First-principles data

Compound & Symmetry & System & Method & Remark & Result & lab value \\
\hline
Ga2O3 (amorphous) & - & O atom (bonded to 3 Ga; 1.94 Å from the defect) at interstitial H (charge +1; as a hydroxyl; nearest metals Ga at 2.5 Å, Ga at 2.5 Å, Ga at 2.8 Å, Ga at 2.9 Å and Ga at 3.2 Å) & LAK on r²SCAN geometries & such values missed their lab check; a learned potential made the glass; includes a lasting rearrangement of the glass & quadrupole coupling C_Q of ¹⁷O 4.39 MHz & - \\
alpha-cristobalite SiO2 (101) surface carrying 4.9 × 10¹⁴ single silanols/cm² & - & band of the antisymmetric C-H stretch of CH3 bonded to two Al (the lower in wavenumber of 2 such; one mode per cell) at the reacting site after the step O-SiMe3* + Al2Me6 → O-Al2Me5* + SiMe4 (earlier: SiMe3(NMe2) binds at O-H and loses NMe2 as HNMe2), A_cell = 1.6 nm² & GGA-PBEsol & not checked against measurements; the product may have lower forms; rough, from few k-points & infrared intensity (per cell, summed over both in-plane directions) 0.7 km/mol & - \\
TS3 of F⁻ attack on the W-O bond of the WO2(OH)-OWO2OH cluster model of WO3 in aqueous solution & - & 4 further explicit waters, etchant at 1 mol/L, a path on which the metal first binds the new group; at this point: W-O breaks & ωB97M-V/SMD//B3LYP-D4 & - & W-O Wiberg bond order (bond to the leaving group) 0.03; intrinsic atomic orbital charge on the central W 2.13 e; intrinsic atomic orbital charge on the leaving O -0.85 e & - \\
ferroelectric orthorhombic (Pca2_1) Hf0.5Zr0.5O2(111) sandwiched between short-circuited Pt(111) electrodes & - & 6 cation planes thick, ordered alloy, fcc Pt strained to fit the film, abrupt single-domain model, polarization counted from cubic fluorite, with 1/2 O added and 1/2 H added for each outermost cation at its top interface, polarized away from the top interface, at the interface that the polarization points away from & r²SCAN+rVV10 & not checked against measurements; an electrode reconstructed & distance from the film's outermost cations to the electrode's first plane 3.63 Å; buckling of the electrode's first plane 0.25 Å; Bader charge of the nearer half of the electrode 2.51 e/nm²; mean Bader charge of the film's outermost H 0.64 e; mean Bader charge of the film's outermost O -1.21 e; greatest height of the film's H beyond its outermost cations 1.60 Å & - \\
a-In–Ga–Zn–O with cation ratio In:Ga:Zn = 1:1:2 & - & O atom (neighbours Zn at 1.83 Å (which has 4 O), Zn at 1.90 Å (4 O), In at 2.04 Å (5 O)), non-defective cell, melt-quench realization 6, spectrum broadened by 1 eV, photon energies calibrated using the experimental ZnO peak & r²SCAN with half a core hole & not checked against measurements; a learned potential made the glass & peak cross-section of the O K-edge absorption (the only peak) 1.29 Mb & - \\
Co & Fm-3m & (301) surface, unreconstructed, vicinal to (100) & GGA-PBEsol & not checked against measurements & surface energy 3.1 J/m² & Co (Fm-3m): mean surface energy = 2.282 J/m² (high temperature, near melting point) \\
rhombohedral YOF & R-3m, no. 166 & Sr substituting for Y (Sr_Y) & r²SCAN with HSE06 band edges + a polaron self-interaction correction & a charge may not be stable; such peaks were too low in GaN; this method missed its lab check on levels & emission peak if radiative (electron capture at charge 0) 3.87 eV & - \\
a-InGaO (In:Ga = 1:5) & - & Ga atom (bonded to 4 O; 2.82 Å from the defect) at an O vacancy holding two H (charge +2; as one H on metal and a hydroxyl; the missing O was bonded to 3 Ga; nearest metals Ga at 1.9 Å, Ga at 2.2 Å, Ga at 2.3 Å, In at 3.5 Å and Ga at 3.7 Å) & r²SCAN & such values missed their lab check; a learned potential made the glass & quadrupole coupling C_Q of ⁷¹Ga 21.2 MHz; field-gradient asymmetry η 0.54 & - \\
wurtzite-structure GaN containing 8.33 at.% calcium and 8.33 at.% silicon relative to total cations & - & (0001) film under 0% biaxial strain, one quasirandom Ga40Ca4Si4N48 supercell, lowest of the unconstrained polarization-reversal paths found, 48 f.u. reversed & r²SCAN+rVV10 & - & volume per cation site (at the transition state) 23.40 Å³; c/a ratio (at the transition state) 1.647; calculated band gap (at the transition state) 2.0 eV & - \\
bare Pt(111) substrate & - & ordered monolayer of the carboxylic acid C11H5F17O2 (R-COOH → RCOO* + ½ H2, R = 1H,1H,2H,2H-perfluorodecyl) & optB88-vdW on rev-vdW-DF2 geometries & not checked against measurements; a small difference, which magnifies errors & reaction energy per added molecule (on going from 2.50 to 3.00 per nm², negative if favourable) -2.1 eV; reaction energy per added molecule (on going from 3.00 to 3.75 per nm², negative if favourable) -1.3 eV & - \\
gas-phase abstraction Ti(CH3)2Cp2 + Cl → Ti(CH2)(CH3)Cp2 + HCl & - & - & ωB97M-V//ωB97X-D3(BJ) & - & Eckart tunneling factor at the highest transition state (100 °C) 1; Eckart tunneling factor at the highest transition state (200 °C) 1; Eckart tunneling factor at the highest transition state (300 °C) 1; Eckart tunneling factor at the highest transition state (400 °C) 1 & - \\
saturated AlN(10-10) with one Al–NH2 bond per topmost Al and one N–H bond per topmost N & - & band of the bend of NH bonded to three Al (the 2nd highest in wavenumber of 4 such; one mode per cell) at the reacting site after the step N-H* + HfCl4 → N-HfCl3* + HCl, A_cell = 0.9 nm² & rev-vdW-DF2 & the product may have lower forms & harmonic wavenumber 1001 cm-1 & - \\
amorphous Al2O3 on amorphous In3GaZn2O8 & - & Al atom (bonded to 3 O at 1.76 to 1.86 Å and 1 Al at 2.77 Å; 1.5 Å from the defect's centre; 2.0 Å into the amorphous Al2O3 from the interface) at an O vacancy (charge 0; 2.1 Å into the amorphous Al2O3 from the interface) in a stack & HSE06 ΔSCF & atoms' shifts narrowly missed their lab check; one small model of the interface; the frozen core made Al's shifts 12% off in test molecules & core-level Al 2p binding-energy shift (relative to the same atom without the defect) -0.30 eV & - \\
dissociation of adsorbed NH3 into NH2* and H* on Ru(10-15) carrying 0.6 p-cymene per nm² & - & 1.69 nm² cell, cymene: p-cymene & harmonic transition-state theory on RPBE//rev-vdW-DF2 & the barrier may be too high, as the path starts above the reactants' lowest state; the search may have missed a lower arrangement of the layer & log10 of the forward rate constant in s⁻¹ (200 °C) 4.2; log10 of the forward rate constant in s⁻¹ (300 °C) 5.7; log10 of the forward rate constant in s⁻¹ (400 °C) 6.7; log10 of the backward rate constant in s⁻¹ (300 °C, per site at unit coverages) -0.1 & - \\
wurtzite CdSe & - & Pt interstitial (Pt_i) & r²SCAN+rVV10 & the spin is unsure; a lower state may be missing & unpaired electrons (charge +2) 0.0; unpaired electrons (charge +1) 1; unpaired electrons (charge 0) 0.0; local moment on the Pt atom (charge +1, in its PAW sphere) 0.40 μB & - \\
adsorbate-free Mo(110) & - & reaction CCTBA → CO* + C11H10Co2O5* (dissociative adsorption), lateral cell area of 1.12 nm² & r²SCAN+rVV10 & the saddle may be that of another motion & zero-point correction to the activation barrier (from the adsorbed state) 0.00 eV; zero-point correction to the transition-state energy (relative to the separated reactants) -0.12 eV & - \\